- H-elimination step cyclo[CCH(O)CHCH2CHCH]* → cyclo[CCH(O)CHCHCHCH]* + H* on an Ir(211) slab: RPBE//rev-vdW-DF2 (remark: not checked against measurements) reaction energy for separately adsorbed reactants and products -0.48 eV
- ZnInGaO4 (No. 160), Sb_Zn: DFT (r2SCAN) Bader charge on Sb for defect charge state q = +3 2.95 e, Bader charge on Sb for defect charge state q = +2 2.50 e, Bader charge on Sb for defect charge state q = +1 2.06 e